Calculated properties

C12H21NO2 (Cc); r²SCAN+rVV10; average Bader volume of C 7.8 Å³; average Bader volume of H 6.0 Å³; average Bader volume of O 14.5 Å³; average Bader volume of N 23.6 Å³
C12H20N12Na2NiO18 (P-1); r²SCAN+rVV10; average Bader volume of Na 8.5 Å³; average Bader volume of Ni 11.6 Å³; average Bader volume of C 3.8 Å³; average Bader volume of O 17.5 Å³; average Bader volume of N 12.6 Å³; average Bader volume of H 2.0 Å³
Y2SnF8 (C2/m); DFT (r2SCAN); average Bader volume of Y 11.6 Å³; average Bader volume of Sn 18.6 Å³; average Bader volume of F 12.7 Å³
Ba2LaF6 (Immm); DFT (r2SCAN); average Bader volume of Ba 25.5 Å³; average Bader volume of La 19.6 Å³; average Bader volume of F 15.2 Å³
Co2Sn3Te3 (R-3); DFT (r2SCAN); average Bader volume of Co 13.8 Å³; average Bader volume of Sn 23.7 Å³; average Bader volume of Te 30.4 Å³
Ir3Te2Se4 (C2/m); DFT (r2SCAN); average Bader volume of Ir 18.7 Å³; average Bader volume of Te 23.8 Å³; average Bader volume of Se 20.9 Å³
(ClO2)SbF6 (P2/c); r²SCAN+rVV10; average Bader volume of Sb 8.2 Å³; average Bader volume of Cl 10.1 Å³; average Bader volume of O 15.3 Å³; average Bader volume of F 15.0 Å³
Na2NpO4 (Pbam); r²SCAN+U; average Bader volume of Na 8.4 Å³; average Bader volume of Np 14.7 Å³; average Bader volume of O 16.0 Å³
AlTeSe4 (P2/m); r²SCAN+rVV10; average Bader volume of Al 5.5 Å³; average Bader volume of Te 20.6 Å³; average Bader volume of Se 30.7 Å³
ScZnIn2 (Cmcm); DFT (r2SCAN); average Bader volume of Sc 12.7 Å³; average Bader volume of Zn 19.3 Å³; average Bader volume of In 24.9 Å³
NbPt8Al2 (C2/m); DFT (r2SCAN); average Bader volume of Nb 11.6 Å³; average Bader volume of Pt 18.2 Å³; average Bader volume of Al 4.8 Å³
FeNi8Pd3 (Pm); DFT (r2SCAN); average Bader volume of Fe 10.2 Å³; average Bader volume of Ni 11.0 Å³; average Bader volume of Pd 14.9 Å³